| Formula | Symmetry | Case | Functional | Remark | Greatest distance moved by any host atom [Å] |
|---|---|---|---|---|---|
| tetragonal Pt₇ZnSi₂ | I4/mmm | neutral interstitial silicon (Siᵢ), 30-atom host supercell | DFT (r2SCAN) | - | 0.136 |
| tetragonal Ir₂RhGa₄ | I4/mmm | neutral hydrogen in an interstitial position (Hᵢ), 28-atom host supercell | DFT (r2SCAN) | - | 0.142 |
| aluminate sodalite Cd₄Al₆O₁₂Te | - | neutral interstitial cadmium (Cdᵢ), 46-atom host supercell | DFT (r2SCAN) | - | 0.502 |
| hexagonal Mg₂Ge₃O₈ | P6₃mc | neutral lithium in an interstitial position (Liᵢ), 26-atom host supercell | DFT (r2SCAN) | - | 0.069 |
| cubic Cs₂LuAgBr₆ | Fm-3m | neutral oxygen in an interstitial position (Oᵢ), 30-atom host supercell | DFT (r2SCAN) | - | 0.806 |
| Ca3TaO6 | R-3 | neutral O vacancy (site 2 of 2), 40-atom cell | DFT (r2SCAN) | - | 0.563 |
| rhombohedral ordered In₀.₂₅Ga₀.₇₅S | R3m | neutral interstitial sulfur (Sᵢ), 32-atom host supercell | r2SCAN+D3(BJ) | - | 0.867 |
| monoclinic Ba₄Bi₂O | P2₁/m | neutral hydrogen in an interstitial position (Hᵢ), 28-atom host supercell | DFT (r2SCAN) | - | 0.494 |
| tetragonal Sc₄Ru₃Co | I4/mmm | neutral hydrogen in an interstitial position (Hᵢ), 32-atom host supercell | DFT (r2SCAN) | - | 0.115 |
| trigonal Sc₃Ir₃BGe₂ | P31m | neutral interstitial boron (Bᵢ), 27-atom host supercell | DFT (r2SCAN) | - | 0.876 |
| cubic NaRaIrH₆ | F-43m | neutral oxygen in an interstitial position (Oᵢ), 36-atom host supercell | DFT (r2SCAN) | - | 0.037 |
| monoclinic Mg₃Pb₃S₄Se₂ | C2 | neutral selenium on the sulfur site (SeS) (3-fold site), 36-atom host supercell | DFT (r2SCAN) | - | 0.323 |
| tetragonal Sc₂HfIr₉ | P4/mmm | neutral nitrogen in an interstitial position (Nᵢ), 24-atom host supercell | DFT (r2SCAN) | - | 0.114 |
| orthorhombic Zr₆N₂O | Pnnm | neutral boron in an interstitial position (Bᵢ), 36-atom host supercell | DFT (r2SCAN) | - | 0.153 |
| orthorhombic Se (selenium) | P2₁2₁2₁ | neutral interstitial selenium (Seᵢ), 32-atom host supercell | r2SCAN+D3(BJ) | - | 2.471 |
| FeWO4Cl | P4/nmm | neutral Cl interstitial, 28-atom cell | r2SCAN+rVV10 | not the ground state | 0.815 |